Calculated properties

| Formula | Space group | System | Theory | Remark | Result | measured |
|---|---|---|---|---|---|---|
| hexagonal Mo1 Ni1 P2 | P6₃/mmc, No. 194 | V_P (q = 0), supercell size: 32 atoms | DFT (PBE) | - | mean outward shift of the defect site's first shell of neighbours 0.039 Å; largest shift of a host atom 0.108 Å | - |
| monoclinic O7 Sc1 Si2 Y1 | C2, No. 5 | Fe_Si, 1 out of 6 | DFT-LDA | - | net spin moment of the cell 4 μB; largest spin moment on one atom 3.121 μB | - |
| trigonal Ga2 In1 P1 Sb2 | P3m1, No. 156 | V_Ga (q = 0) (next to 3 P and 1 Sb), 24-atom supercell, referenced to the pure elements | PET-MAD-S 1.6 (machine-learned potential) | - | formation energy 1.80 eV | - |
| hexagonal Li1 Zn3(0001) slab | P6₃/mmc, No. 194 | 4.4 Å slab | DFT (PBE) | - | density of states within about 0.2 eV of the Fermi level 0.431 states/eV per atom | - |
| trigonal ordered HfS₀.₅Se₁.₅ | P3̄m1, No. 164 | - | PET-OMat-S+D3(BJ) (machine-learned potential) | - | volume 23.7 Å³ per atom | - |
| orthorhombic ordered In₀.₂₅Ga₀.₇₅Sb₀.₇₅As₀.₂₅ | Amm2, No. 38 | - | PET-OMat-S (machine-learned potential) | - | formation energy -0.16 eV per atom | - |
| monoclinic ordered Ga₀.₅In₀.₅Sb | Cm, No. 8 | - | r2SCAN meta-GGA | - | lattice constant a 6.360 Å; lattice constant b 5.762 Å; lattice constant c 6.527 Å; density 6.940 g/cm³; mean distance to the nearest neighbour 2.861 Å; mean distance from In to its 5 nearest neighbours 3.032 Å | - |
| WTiC2 | - | (11-20) film, about 8 Å thick ({110} on the underlying cubic axes), with Hf for the outermost Ti | DFT (PBEsol) | - | work function 4.10 eV | - |
| rhombohedral Al4 Cd1 | R3̄m, No. 166 | V_Al (q = 0) (next to 9 Al and 3 Cd), supercell size: 35 atoms | optB88-vdW | doubtful | density of states within about 0.4 eV of the Fermi level 0.371 states/eV per atom | - |
| tetragonal Mg2 O4 Si1 | I4₁/amd, No. 141 | - | r2SCAN+rVV10 | - | computed widest gap near the Fermi level 5.824 eV; computed gap between filled and empty levels 5.824 eV | Mg2 O4 Si1 (forsterite, olivine, Pnma): band gap = 8.8 eV (approximate) |
| monoclinic ordered Mg₀.₂₅Hg₀.₂₅Zn₀.₅S | Pm, No. 6 | - | DFT (PBEsol) | - | computed band gap 1.16 eV | - |
| CuPt-ordered GaP₀.₅As₀.₅(112̄0) slab | - | 3.9 Å slab | revPBE | - | ionization energy 5.38 eV | - |
| rhombohedral Sb2Te3 | R-3m | Cd substituting for Sb, 1 in 14 | PET-OMAD-S+D3(BJ) (machine-learned potential) | - | substitution energy -0.26 eV | - |
| monoclinic ordered Hf₀.₂Zr₀.₄Ti₀.₄N | Cm, No. 8 | B_N (next to 1 Hf, 1 Ti and 4 Zr), 1 out of 15 | r2SCAN meta-GGA | - | lattice constant a 10.48 Å; lattice constant b 3.168 Å; lattice constant c 7.758 Å; mean distance from the doped site to its 6 nearest neighbours 2.261 Å; change in volume per atom 1.204 % | - |
| WMoB2 | I-4m2 | - | DFT (PBEsol) | without LO-TO splitting | highest zone-center phonon 661 cm⁻¹ | - |
| tetragonal SiS₂(110) slab | - | 9.7 Å slab | PET-MAD-S 1.6 (machine-learned potential) | - | surface energy 0.66 J/m² | - |
| hexagonal NiSe | P63/mmc | (10-10) surface, 12.6 Å film | DFT (PBEsol) | - | density of states within about 0.2 eV of the Fermi level 0.667 states/eV per atom | - |
| cubic ordered Al₀.₇₅Ga₀.₂₅As | P4̄3m, No. 215 | - | PW91 | - | computed band gap 1.02 eV | Al0.75Ga0.25As (alloy, F-43m): band gap = 2.0 eV (300 K, indirect, Schottky barrier photoresponse) |
| t-ZrO₂(100) slab | - | 7.2 Å slab | r2SCAN meta-GGA | doubtful: it includes the strain energy of another functional's geometry | surface energy 1.22 J/m² | ZrO2 (tetragonal, P42/nmc): mean surface energy = 0.9 J/m² (nanostructure, surface enthalpy, nanocrystalline samples, area from XRD crystallite size, oxide melt solution calorimetry) |
| cubic Au1 Pt3(111) slab | Pm3̄m, No. 221 | 6.9 Å slab | DFT (PBE) | doubtful | density of states within about 0.2 eV of the Fermi level 1.361 states/eV per atom | - |
| spinel LiTi2O4 | Fd-3m | - | r2SCAN meta-GGA | - | density of states within about 0.4 eV of the Fermi level 0.345 states/eV per atom | - |
| orthorhombic ordered AgCl₀.₆I₀.₄ | Immm, No. 71 | - | DFT (PBEsol) | - | volume 22.9 Å³ per atom | - |
| N2 O1 Si2 | - | (110) film, thickness ≈ 14 Å, As substituted for the outermost N | revPBE+D3 | - | electron affinity 4.47 eV | - |
| Pd4Al3Si | R3 | neutral Pd vacancy (next to 5 Al, 6 Pd and 2 Si), 32-atom cell | DFT (PBE) | - | mean outward shift of the defect site's first shell of neighbours -0.049 Å; largest shift of a host atom 0.118 Å | - |
| monoclinic Mo1 Nb1 Re1 S6 | Cm, No. 8 | - | PET-MAD-S 1.6+D3(BJ) (machine-learned potential) | - | bulk modulus 52 GPa | - |
| orthorhombic InS(010) slab | - | 5.3 Å slab | DFT (PBEsol) | - | mean distance to the nearest neighbour 2.634 Å; distance between the film's outermost nuclei 2.847 Å; shortest distance between two atoms 2.634 Å | - |
| monoclinic As2 Ga6 P1 Sb3 | Cm, No. 8 | - | DFT (PBEsol) | - | computed band gap 0.00 eV | - |
| orthorhombic Mo1 S1 Se1 | Pnma, No. 62 | sheet, number of layers: 2 | r2SCAN+D3(BJ) | - | ionization energy 5.44 eV | - |
| C40 TaSi₂(0001) slab | P6₄22, No. 181 | 4.4 Å slab | r2SCAN+rVV10 | - | work function 4.40 eV | TaSi2 (P6222): work function = 4.71 eV (298 K) |
| tetragonal Fe2 Pd1 Pt1(100) slab | I4/mmm, No. 139 | 3.8 Å slab | DFT (PBEsol) | - | work function 4.81 eV | - |
| monoclinic ordered Ga₀.₇₅Al₀.₂₅N | Pm, No. 6 | - | DFT (PBEsol) | - | mean distance from Ga to its 4 nearest neighbours 1.946 Å | - |
| trigonal ordered WS₀.₅Se₀.₅Te | P3m1, No. 156 | Bi_Te (site 2 of 2), 1 out of 8 | rev-vdW-DF2 | - | computed gap between filled and empty levels 0.000 eV | - |